Simulation summary

## V$_2$CrMn$_3$ [R$\bar{3}$m]
HSE12s results
density of states within about 0.2 eV of the Fermi level: 0.484 states/eV per atom

## Sn$_2$GeSi [R$\bar{3}$m]
SCAN+rVV10 results
remark: doubtful: it includes the strain energy of another functional's geometry
energy of formation: 0.16 eV/atom

## HfRhIn$_5$ [P4/mmm], at 0.5 GPa
LDA results
density of states within about 0.2 eV of the Fermi level: 0.406 states/eV per atom

## IrSb$_3$Se$_3$S$_5$ [Cm]
r²SCAN+rVV10 results
volume: 23.4 Å³/atom

## Pd$_6$Se [R$\bar{3}$m]
PBEsol+DMFT results
largest lasting moment of a d shell in the paramagnet: 0.068 μB
largest instantaneous moment of a d shell: 0.732 μB
mass enhancement of the quasiparticles: 1.141

## CdMoF$_6$ [R$\bar{3}$], +1.6% biaxial strain in the (0001) plane, other dimensions held
r2SCAN results
mean distance to the nearest neighbour: 1.995 Å
shortest distance from Mo to its first shell of neighbours: 1.961 Å
longest distance from Mo to its first shell of neighbours: 1.961 Å

## Al$_8$N$_2$P$_4$SbAs [Fmm2], +3% uniaxial strain along [001]
PET-OMat-S (machine-learned potential) results
energy relative to the unstrained cell: 3.613 meV/atom
uniaxial stress, positive in tension: 1.991 GPa

## InGaAl3Sb5 [R3m], ε_biax = -1.5% in the (0001) plane
HSE06 results
lattice constant a: 4.348 Å
lattice constant c: 54.44 Å
density: 4.886 g/cm³
mean distance to the nearest neighbour: 2.669 Å
shortest distance from In to its first shell of neighbours: 2.745 Å
longest distance from In to its first shell of neighbours: 2.817 Å

## CoPSe [P21/c], at 6 GPa
PBEsol results
volume: 13.9 Å³/atom

## Ti2TaSe2Te4 [P3m1]
r²SCAN+rVV10 results
density of states within about 0.2 eV of the Fermi level: 0.634 states/eV per atom

## Y$_2$AsSb [P3m1], at 3 GPa
HSE06 results
density of states within about 0.2 eV of the Fermi level: 0.115 states/eV per atom

## Mg$_2$Cd$_4$Se$_2$S$_3$Te [Cm], +5.4% shear strain between [100] and [010]
evGW@r²SCAN results
computed band gap: 2.39 eV